Calculated properties

At the transition-state theory with Eckart tunneling on r²SCAN-D4//ωB97X-D3(BJ) level, gas-phase ligand exchange between WF₆ and SiCl₄ to form WClF₅ and SiCl₃F (remark: not checked against measurements) shows a log10 of the rate constant in cm³ molecule⁻¹ s⁻¹ (100 °C, high-pressure limit) of -33.3, a log10 of the rate constant in cm³ molecule⁻¹ s⁻¹ (200 °C, high-pressure limit) of -29.3, a log10 of the rate constant in cm³ molecule⁻¹ s⁻¹ (300 °C, high-pressure limit) of -26.7 and a log10 of the rate constant in cm³ molecule⁻¹ s⁻¹ (400 °C, high-pressure limit) of -24.9.
According to HSE06 ΔSCF on r²SCAN geometries, a C_N center in sinoite (Si₂N₂O) (charge -1, atom: O with 2 Si at 1.60 to 1.65 Å, 2.8 Å from the defect) (remark: such values missed their lab check) has a core-level O 1s binding-energy shift (relative to the perfect crystal) of -1.00 eV.
According to ωB97M-V//ωB97X-D3(BJ), the gas-phase dissociation AsH2(SiMe3)⁺ → AsH(SiMe3)⁺ (rearranged) + H (remark: not checked against measurements) has a dissociation energy at 0 K of 2.34 eV.
At the ωB97M-V//ωB97X-D3(BJ) level, the gas-phase dissociation Al(MeCp)Me⁻ (rearranged) → Al(MeCp) + CH3⁻ (remark: not checked against measurements) shows a dissociation energy at 0 K of 1.99 eV.
According to r²SCAN, ZrO₂ (Pca2₁) doped with Sn at 25% of the cation sublattice (σ = 0, Zr₂₄Sn₈O₆₄ SQS (one configuration), homogeneous P reversal through P4_2/nmc) (remark: not checked against measurements) has a switching barrier of 39.0 meV per formula unit, an energy of the reversed state relative to the start, with the dopants left in place of -3.0 meV per formula unit and a spontaneous polarization (half the charge switched along c) of 28.1 μC/cm².
According to scalar-relativistic LDA, a free pair of neutral neon and xenon atoms (lowest-energy electronic solution found, vs. two non-interacting atoms) (remark: the same calculation in r2SCAN missed its lab check on noble gases' repulsion below 80 eV) has an interaction energy (1.1 Å apart) of 60.58 eV, an interaction energy (1.2 Å apart) of 40.67 eV, an interaction energy (1.3 Å apart) of 28.28 eV, an interaction energy (1.4 Å apart) of 20.24 eV, an interaction energy (1.5 Å apart) of 14.73 eV and an interaction energy (1.6 Å apart) of 10.77 eV.
At the r²SCAN-D4/SMD//B3LYP-D4 level, Si nitride Si-N bond cleavage by HF + H₃O⁺ (Si(NHSiH₃)F₂-NHSiH₃ cluster, water as solvent) (3 more waters included explicitly, 1 mol dm⁻³ etchant with its components already associated, proceeds associatively) (remark: this method missed its lab check; in ωB97M-V/SMD it lies below a neighboring minimum, so is no barrier from that side) shows a Gibbs energy of the second transition state relative to the separated reactants (H transfer, 25 °C) of 20.5 kJ/mol and a Gibbs energy of the fourth transition state relative to the separated reactants (Si-O forms, 25 °C) of -11.1 kJ/mol.
According to optB88-vdW//rev-vdW-DF2, the MoCl dissociation step (MoCl(a) → Mo(a) + Cl(a)) on Mo(110) with an existing silicon adlayer of 14.3 atoms/nm² (A = 1.12 nm²) (remark: the same calculation in rev-vdW-DF2 missed its lab check on clean surfaces' barriers; the barrier may be too high, as the path starts above the reactants' lowest state; the surface itself rearranges) has an energy of the transition state less that on the clean surface, both relative to the gas of 0.30 eV.